DFT results

## Fe2Pd5 in C2/c, No. 15, (001) surface plane, film 7.0 angstroms in thickness
HISS results
density of states within about 0.2 eV of the Fermi level: 0.266 states/eV per atom
spin polarisation near the Fermi level: -2.40 %

## MgPd8 in I4/mmm, No. 139
vdW-DF3-opt1 results
density of states within about 0.2 eV of the Fermi level: 1.231 states/eV per atom

## NbGe, slab cut parallel to the (001) plane, ~10 Å thick, outermost Nb replaced by Ta
HSE12s results
density of states within about 0.2 eV of the Fermi level: 0.326 states/eV per atom

## Ni2AgSi, slab cut parallel to the (110) plane, ~8 Å thick, indexed on the ordered crystal's axes, outermost Ag replaced by Au
r2SCAN results
density of states within about 0.2 eV of the Fermi level: 0.464 states/eV per atom

## Ni7Cu2 in P-31m, No. 162, (11-20) surface plane, film 8.5 angstroms in thickness
r2SCAN results
density of states within about 0.2 eV of the Fermi level: 0.966 states/eV per atom
spin polarisation near the Fermi level: -68.25 %
largest spin moment on one atom: 0.863 μB

## PdSbF6 in Fm-3m, No. 225, (001) surface plane, film 8.3 angstroms in thickness
HISS results
density of states within about 0.2 eV of the Fermi level: 0.370 states/eV per atom

## Mn2Ga2Ge in P-3m1, No. 164, (10-10) surface plane, film 3.5 angstroms in thickness
HSE06 results
density of states within about 0.2 eV of the Fermi level: 0.317 states/eV per atom
spin polarisation near the Fermi level: 0.72 %
largest spin moment on one atom: 3.931 μB

## YRh2B2C in I4/mmm, (100) surface, 3.7 Å film
SCAN+rVV10 results
density of states within about 0.2 eV of the Fermi level: 0.358 states/eV per atom